Simulation summary

*CH3CH(CH3)OH → *CH3CH(CH2)OH + *H on Mo(110) predosed with chlorine to 8.0 atoms nm⁻², surface cell area 1.12 nm² / optB88-vdW//rev-vdW-DF2 (remark: the same calculation in rev-vdW-DF2 missed its lab check on clean surfaces' barriers; the barrier may be too high, as the path starts above the reactants' lowest state; the layer rearranges into a higher form than its reference, and a lower one may exist) / ETS − E(gas-phase reactant) 1.15 eV / TS energy shift, covered minus clean surface, gas-referenced 1.46 eV
formation of 2 O* from surface-bound O2 on the (211) facet of Rh with 1.7 Cp rings per nm² already adsorbed, surface cell area 1.78 nm² / optB88-vdW//rev-vdW-DF2 (remark: the same calculation in rev-vdW-DF2 missed its lab check on clean surfaces' barriers; the search may have missed a lower arrangement of the layer; any barrier to entering the layer is left out) / ETS − E(gas-phase reactant) -2.25 eV
SiH(CH3)3(ads) → SiH(CH3)2(ads) + CH3(ads) on O-covered Ru(0001), initial O coverage 9.8 atoms nm⁻², surface cell area 1.02 nm² / optB88-vdW//rev-vdW-DF2 (remark: the same calculation in rev-vdW-DF2 missed its lab check on clean surfaces' barriers; the barrier may be too high, as the path starts above the reactants' lowest state; the layer rearranges into a higher form than its reference, and a lower one may exist; any barrier to entering the layer is left out; DFT didn't follow the whole path) / ETS − E(gas-phase reactant) 0.25 eV
reaction Cu(hfac)(vtms)* → Cu(CF3C(O)CC(CF3)O)(vtms)* + H* on Al-terminated θ-CuAl2(001) precovered with 1.6 hfac per nm², 1.83 nm² cell, hfac: hexafluoroacetylacetonate, vtms: vinyltrimethylsilane, SiC5H12 / RPBE//rev-vdW-DF2 (remark: the surface itself rearranges; the layer rearranges into a higher form than its reference, and a lower one may exist) / ETS − E(gas-phase reactant) 3.18 eV
reaction Ir(MeCp)(chd)* → Ir(chd)* + (MeCp)* on Ir(100), chd: 1,3-cyclohexadiene / optB88-vdW//rev-vdW-DF2 (remark: the same calculation in rev-vdW-DF2 missed its lab check) / ETS − E(gas-phase reactant) -3.94 eV